Relaxed structures from a DFT study of CH4 adsorbed on Co(0001), with a full layer of H in fcc hollows

They can include metastable forms and reference structures, such as a clean host or a free molecule. Learned potentials proposed many of the starting structures, and made any amorphous part.

A slab (CCo64H20, net moment 115.7 μB), relaxed in r2SCAN+rVV10 with the first 32 atoms held:
85
Lattice="9.8533 0 0 -4.9267 8.5332 0 0 0 24" pbc="T T F"
Co 0 1.422 5
Co 2.463 1.422 5
Co 4.927 1.422 5
Co 7.39 1.422 5
Co -1.232 3.555 5
Co 1.232 3.555 5
Co 3.695 3.555 5
Co 6.158 3.555 5
Co -2.463 5.689 5
Co 0 5.689 5
Co 2.463 5.689 5
Co 4.927 5.689 5
Co -3.695 7.822 5
Co -1.232 7.822 5
Co 1.232 7.822 5
Co 3.695 7.822 5
Co 1.232 0.711 7.001
Co 3.695 0.711 7.001
Co 6.158 0.711 7.001
Co 8.622 0.711 7.001
Co 0 2.844 7.001
Co 2.463 2.844 7.001
Co 4.927 2.844 7.001
Co 7.39 2.844 7.001
Co -1.232 4.978 7.001
Co 1.232 4.978 7.001
Co 3.695 4.978 7.001
Co 6.158 4.978 7.001
Co -2.463 7.111 7.001
Co 0 7.111 7.001
Co 2.463 7.111 7.001
Co 4.927 7.111 7.001
Co -0.025 1.436 9.053
Co 2.438 1.436 9.053
Co 4.902 1.437 9.054
Co 7.365 1.437 9.054
Co -1.257 3.571 9.053
Co 1.206 3.57 9.052
Co 3.67 3.57 9.053
Co 6.133 3.57 9.054
Co -2.489 5.704 9.054
Co -0.026 5.704 9.053
Co 2.439 5.704 9.053
Co 4.902 5.704 9.054
Co -3.72 7.836 9.054
Co -1.257 7.837 9.054
Co 1.206 7.837 9.054
Co 3.67 7.837 9.054
Co 1.207 0.724 11.035
Co 3.67 0.726 11.037
Co 6.134 0.725 11.035
Co 8.598 0.726 11.037
Co -0.026 2.858 11.031
Co 2.441 2.857 11.03
Co 4.901 2.859 11.037
Co 7.366 2.859 11.036
Co -1.257 4.992 11.035
Co 1.206 4.994 11.031
Co 3.672 4.993 11.034
Co 6.133 4.991 11.036
Co -2.487 7.126 11.036
Co -0.024 7.125 11.037
Co 2.439 7.124 11.037
Co 4.901 7.126 11.036
H 2.442 4.279 11.948
H 2.442 0.013 11.963
H 4.904 0.012 11.961
H 7.369 0.012 11.961
H 9.832 0.013 11.963
H 1.21 2.146 11.95
H 3.675 2.145 11.963
H 6.137 2.147 11.96
H 8.601 2.146 11.963
H -0.021 4.279 11.954
H 4.904 4.279 11.963
H 7.369 4.279 11.962
H -1.253 6.412 11.962
H 1.211 6.412 11.963
H 3.673 6.412 11.963
H 6.137 6.412 11.96
H 0.431 3.057 14.485
H 2.207 3.057 14.469
H 1.318 4.595 14.478
C 1.322 3.57 14.843
H 1.331 3.569 15.931

A slab (CCo64H20, net moment 115.7 μB), relaxed in r2SCAN+rVV10 with the first 32 atoms held:
85
Lattice="9.8533 0 0 -4.9267 8.5332 0 0 0 24" pbc="T T F"
Co 0 1.422 5
Co 2.463 1.422 5
Co 4.927 1.422 5
Co 7.39 1.422 5
Co -1.232 3.555 5
Co 1.232 3.555 5
Co 3.695 3.555 5
Co 6.158 3.555 5
Co -2.463 5.689 5
Co 0 5.689 5
Co 2.463 5.689 5
Co 4.927 5.689 5
Co -3.695 7.822 5
Co -1.232 7.822 5
Co 1.232 7.822 5
Co 3.695 7.822 5
Co 1.232 0.711 7.001
Co 3.695 0.711 7.001
Co 6.158 0.711 7.001
Co 8.622 0.711 7.001
Co 0 2.844 7.001
Co 2.463 2.844 7.001
Co 4.927 2.844 7.001
Co 7.39 2.844 7.001
Co -1.232 4.978 7.001
Co 1.232 4.978 7.001
Co 3.695 4.978 7.001
Co 6.158 4.978 7.001
Co -2.463 7.111 7.001
Co 0 7.111 7.001
Co 2.463 7.111 7.001
Co 4.927 7.111 7.001
Co -0.025 1.436 9.054
Co 2.437 1.437 9.053
Co 4.902 1.437 9.052
Co 7.366 1.437 9.054
Co -1.257 3.57 9.054
Co 1.206 3.57 9.054
Co 3.67 3.57 9.054
Co 6.133 3.57 9.054
Co -2.489 5.703 9.054
Co -0.025 5.702 9.054
Co 2.438 5.703 9.054
Co 4.901 5.703 9.055
Co -3.72 7.836 9.054
Co -1.257 7.836 9.052
Co 1.207 7.836 9.052
Co 3.67 7.836 9.054
Co 1.207 0.725 11.036
Co 3.667 0.728 11.028
Co 6.138 0.727 11.03
Co 8.596 0.724 11.037
Co -0.024 2.858 11.036
Co 2.439 2.857 11.037
Co 4.902 2.857 11.037
Co 7.365 2.858 11.036
Co -1.256 4.992 11.037
Co 1.207 4.992 11.036
Co 3.671 4.991 11.035
Co 6.134 4.991 11.036
Co -2.487 7.124 11.036
Co -0.024 7.12 11.03
Co 2.438 7.126 11.038
Co 4.903 7.125 11.035
H 4.906 0.011 11.935
H 2.441 0.01 11.957
H 7.367 0.01 11.965
H 9.832 0.013 11.961
H 1.211 2.145 11.963
H 3.675 2.146 11.963
H 6.135 2.145 11.962
H 8.6 2.145 11.96
H -0.021 4.279 11.961
H 2.442 4.278 11.96
H 4.906 4.277 11.961
H 7.369 4.278 11.962
H -1.254 6.414 11.963
H 1.211 6.413 11.963
H 3.673 6.412 11.96
H 6.138 6.412 11.961
H 3.555 0.151 14.459
H 5.177 0.873 14.508
H 0.064 7.64 14.508
C 4.563 0.045 14.857
H 4.528 0.049 15.945

A slab (CCo64H20, net moment 115.7 μB), relaxed in r2SCAN+rVV10 with the first 32 atoms held:
85
Lattice="9.8533 0 0 -4.9267 8.5332 0 0 0 24" pbc="T T F"
Co 0 1.422 5
Co 2.463 1.422 5
Co 4.927 1.422 5
Co 7.39 1.422 5
Co -1.232 3.555 5
Co 1.232 3.555 5
Co 3.695 3.555 5
Co 6.158 3.555 5
Co -2.463 5.689 5
Co 0 5.689 5
Co 2.463 5.689 5
Co 4.927 5.689 5
Co -3.695 7.822 5
Co -1.232 7.822 5
Co 1.232 7.822 5
Co 3.695 7.822 5
Co 1.232 0.711 7.001
Co 3.695 0.711 7.001
Co 6.158 0.711 7.001
Co 8.622 0.711 7.001
Co 0 2.844 7.001
Co 2.463 2.844 7.001
Co 4.927 2.844 7.001
Co 7.39 2.844 7.001
Co -1.232 4.978 7.001
Co 1.232 4.978 7.001
Co 3.695 4.978 7.001
Co 6.158 4.978 7.001
Co -2.463 7.111 7.001
Co 0 7.111 7.001
Co 2.463 7.111 7.001
Co 4.927 7.111 7.001
Co -0.024 1.438 9.053
Co 2.438 1.437 9.054
Co 4.9 1.438 9.054
Co 7.364 1.438 9.052
Co -1.257 3.571 9.054
Co 1.206 3.571 9.054
Co 3.669 3.571 9.054
Co 6.133 3.571 9.054
Co -2.489 5.704 9.055
Co -0.025 5.704 9.054
Co 2.438 5.703 9.054
Co 4.901 5.704 9.054
Co -3.72 7.837 9.054
Co -1.257 7.837 9.054
Co 1.206 7.837 9.052
Co 3.67 7.837 9.052
Co 1.206 0.726 11.036
Co 3.671 0.725 11.037
Co 6.128 0.729 11.03
Co 8.601 0.729 11.028
Co -0.026 2.859 11.037
Co 2.438 2.86 11.036
Co 4.902 2.859 11.036
Co 7.365 2.858 11.038
Co -1.256 4.993 11.036
Co 1.206 4.993 11.036
Co 3.67 4.994 11.037
Co 6.134 4.993 11.035
Co -2.488 7.126 11.035
Co -0.024 7.127 11.038
Co 2.439 7.121 11.029
Co 4.901 7.126 11.038
H 7.367 0.014 11.933
H 2.441 0.014 11.96
H 4.906 0.012 11.965
H 9.832 0.011 11.962
H 1.21 2.146 11.961
H 3.673 2.147 11.961
H 6.138 2.147 11.963
H 8.598 2.147 11.963
H -0.021 4.279 11.962
H 2.442 4.28 11.961
H 4.904 4.28 11.96
H 7.369 4.279 11.961
H -1.253 6.413 11.961
H 1.209 6.414 11.961
H 3.675 6.415 11.965
H 6.135 6.414 11.961
H 7.061 0.964 14.497
H 1.836 7.746 14.496
H 3.502 8.363 14.48
C 7.421 0.001 14.857
H 2.506 8.531 15.945

A slab (CCo64H20, net moment 115.7 μB), relaxed in r2SCAN+rVV10 with the first 32 atoms held:
85
Lattice="9.8533 0 0 -4.9267 8.5332 0 0 0 24" pbc="T T F"
Co 0 1.422 5
Co 2.463 1.422 5
Co 4.927 1.422 5
Co 7.39 1.422 5
Co -1.232 3.555 5
Co 1.232 3.555 5
Co 3.695 3.555 5
Co 6.158 3.555 5
Co -2.463 5.689 5
Co 0 5.689 5
Co 2.463 5.689 5
Co 4.927 5.689 5
Co -3.695 7.822 5
Co -1.232 7.822 5
Co 1.232 7.822 5
Co 3.695 7.822 5
Co 1.232 0.711 7.001
Co 3.695 0.711 7.001
Co 6.158 0.711 7.001
Co 8.622 0.711 7.001
Co 0 2.844 7.001
Co 2.463 2.844 7.001
Co 4.927 2.844 7.001
Co 7.39 2.844 7.001
Co -1.232 4.978 7.001
Co 1.232 4.978 7.001
Co 3.695 4.978 7.001
Co 6.158 4.978 7.001
Co -2.463 7.111 7.001
Co 0 7.111 7.001
Co 2.463 7.111 7.001
Co 4.927 7.111 7.001
Co -0.025 1.436 9.054
Co 2.438 1.436 9.054
Co 4.902 1.436 9.054
Co 7.365 1.436 9.054
Co -1.257 3.569 9.055
Co 1.207 3.57 9.054
Co 3.67 3.568 9.053
Co 6.133 3.569 9.054
Co -2.488 5.703 9.054
Co -0.025 5.703 9.054
Co 2.438 5.703 9.052
Co 4.902 5.703 9.052
Co -3.719 7.837 9.054
Co -1.257 7.836 9.054
Co 1.206 7.837 9.054
Co 3.67 7.836 9.052
Co 1.207 0.724 11.037
Co 3.67 0.725 11.036
Co 6.135 0.724 11.036
Co 8.597 0.723 11.038
Co -0.024 2.858 11.035
Co 2.439 2.857 11.036
Co 4.902 2.858 11.036
Co 7.365 2.858 11.035
Co -1.256 4.991 11.035
Co 1.207 4.993 11.037
Co 3.671 4.987 11.027
Co 6.135 4.992 11.037
Co -2.488 7.124 11.036
Co -0.023 7.123 11.036
Co 2.435 7.127 11.032
Co 4.906 7.127 11.03
H 3.673 6.413 11.937
H 2.442 0.011 11.961
H 4.905 0.012 11.96
H 7.371 0.011 11.964
H 9.831 0.011 11.963
H 1.211 2.145 11.962
H 3.674 2.146 11.963
H 6.137 2.145 11.961
H 8.601 2.144 11.96
H -0.02 4.279 11.961
H 2.44 4.278 11.957
H 4.908 4.279 11.958
H 7.368 4.279 11.963
H -1.253 6.412 11.96
H 1.213 6.41 11.966
H 6.136 6.41 11.962
H 3.251 5.211 14.436
H 4.978 5.62 14.488
H 3.758 6.909 14.565
C 3.991 5.887 14.861
H 3.977 5.809 15.946

A slab (CCo64H20, net moment 98.7 μB), relaxed in rev-vdW-DF2 with the first 32 atoms held:
85
Lattice="9.8918 0 0 -4.9459 8.5665 0 0 0 24.0936" pbc="T T F"
Co 0 1.428 5.02
Co 2.473 1.428 5.02
Co 4.946 1.428 5.02
Co 7.419 1.428 5.02
Co -1.237 3.569 5.02
Co 1.237 3.569 5.02
Co 3.709 3.569 5.02
Co 6.182 3.569 5.02
Co -2.473 5.711 5.02
Co 0 5.711 5.02
Co 2.473 5.711 5.02
Co 4.946 5.711 5.02
Co -3.709 7.853 5.02
Co -1.237 7.853 5.02
Co 1.237 7.853 5.02
Co 3.709 7.853 5.02
Co 1.237 0.714 7.028
Co 3.709 0.714 7.028
Co 6.182 0.714 7.028
Co 8.656 0.714 7.028
Co 0 2.855 7.028
Co 2.473 2.855 7.028
Co 4.946 2.855 7.028
Co 7.419 2.855 7.028
Co -1.237 4.997 7.028
Co 1.237 4.997 7.028
Co 3.709 4.997 7.028
Co 6.182 4.997 7.028
Co -2.473 7.139 7.028
Co 0 7.139 7.028
Co 2.473 7.139 7.028
Co 4.946 7.139 7.028
Co -0.001 1.428 9.047
Co 2.472 1.428 9.047
Co 4.945 1.428 9.048
Co 7.418 1.428 9.048
Co -1.238 3.57 9.047
Co 1.235 3.57 9.046
Co 3.709 3.57 9.047
Co 6.181 3.57 9.048
Co -2.474 5.712 9.048
Co -0.001 5.712 9.047
Co 2.472 5.712 9.047
Co 4.945 5.712 9.048
Co -3.711 7.853 9.048
Co -1.237 7.853 9.048
Co 1.235 7.853 9.048
Co 3.708 7.853 9.048
Co 1.235 0.715 11.029
Co 3.707 0.715 11.03
Co 6.181 0.715 11.029
Co 8.654 0.715 11.03
Co -0.002 2.856 11.026
Co 2.472 2.856 11.025
Co 4.944 2.857 11.03
Co 7.417 2.857 11.03
Co -1.238 4.998 11.029
Co 1.235 4.999 11.026
Co 3.708 4.998 11.028
Co 6.181 4.998 11.03
Co -2.475 7.14 11.03
Co -0.002 7.139 11.03
Co 2.471 7.139 11.03
Co 4.944 7.14 11.03
H 1.232 2.145 11.946
H -0.004 4.286 11.947
H 2.468 4.286 11.945
H 2.468 0.004 11.952
H 4.941 0.002 11.952
H 7.414 0.003 11.952
H 9.887 0.004 11.952
H 3.704 2.145 11.952
H 6.178 2.145 11.952
H 8.651 2.145 11.952
H 4.94 4.286 11.952
H 7.415 4.286 11.952
H -1.241 6.427 11.952
H 1.232 6.427 11.952
H 3.704 6.427 11.952
H 6.177 6.428 11.952
H 0.421 3.068 14.561
H 2.211 3.073 14.554
H 1.312 4.621 14.557
C 1.316 3.587 14.925
H 1.32 3.588 16.021

A slab (CCo64H20, net moment 100.5 μB), relaxed in vdW-DF2 with the first 32 atoms held:
85
Lattice="10.2031 0 0 -5.1016 8.8362 0 0 0 24.852" pbc="T T F"
Co 0 1.472 5.178
Co 2.55 1.472 5.178
Co 5.102 1.472 5.178
Co 7.652 1.472 5.178
Co -1.276 3.681 5.178
Co 1.276 3.681 5.178
Co 3.826 3.681 5.178
Co 6.377 3.681 5.178
Co -2.55 5.891 5.178
Co 0 5.891 5.178
Co 2.55 5.891 5.178
Co 5.102 5.891 5.178
Co -3.826 8.1 5.178
Co -1.276 8.1 5.178
Co 1.276 8.1 5.178
Co 3.826 8.1 5.178
Co 1.276 0.736 7.25
Co 3.826 0.736 7.25
Co 6.377 0.736 7.25
Co 8.928 0.736 7.25
Co 0 2.945 7.25
Co 2.55 2.945 7.25
Co 5.102 2.945 7.25
Co 7.652 2.945 7.25
Co -1.276 5.155 7.25
Co 1.276 5.155 7.25
Co 3.826 5.155 7.25
Co 6.377 5.155 7.25
Co -2.55 7.363 7.25
Co 0 7.363 7.25
Co 2.55 7.363 7.25
Co 5.102 7.363 7.25
Co -0.003 1.473 9.332
Co 2.548 1.473 9.332
Co 5.099 1.474 9.333
Co 7.65 1.474 9.333
Co -1.279 3.684 9.332
Co 1.272 3.683 9.331
Co 3.824 3.683 9.332
Co 6.374 3.683 9.333
Co -2.554 5.893 9.333
Co -0.004 5.893 9.332
Co 2.548 5.893 9.332
Co 5.099 5.893 9.333
Co -3.829 8.101 9.333
Co -1.278 8.101 9.333
Co 1.272 8.101 9.333
Co 3.823 8.101 9.333
Co 1.271 0.738 11.378
Co 3.821 0.739 11.38
Co 6.372 0.739 11.379
Co 8.923 0.739 11.38
Co -0.006 2.947 11.374
Co 2.547 2.947 11.374
Co 5.096 2.948 11.38
Co 7.648 2.948 11.38
Co -1.281 5.157 11.378
Co 1.271 5.158 11.374
Co 3.822 5.157 11.378
Co 6.372 5.157 11.379
Co -2.555 7.366 11.379
Co -0.005 7.366 11.38
Co 2.546 7.366 11.38
Co 5.097 7.366 11.379
H 2.542 0.006 12.271
H 5.093 0.004 12.271
H 7.644 0.004 12.271
H 10.195 0.006 12.271
H 1.267 2.214 12.263
H 3.817 2.214 12.271
H 6.368 2.214 12.271
H 8.92 2.214 12.271
H -0.008 4.423 12.263
H 2.542 4.423 12.263
H 5.092 4.423 12.271
H 7.645 4.423 12.271
H -1.284 6.631 12.271
H 1.267 6.631 12.271
H 3.817 6.631 12.271
H 6.368 6.632 12.27
H 0.373 3.174 14.944
H 2.152 3.18 14.939
H 1.257 4.718 14.941
C 1.262 3.691 15.307
H 1.265 3.692 16.396
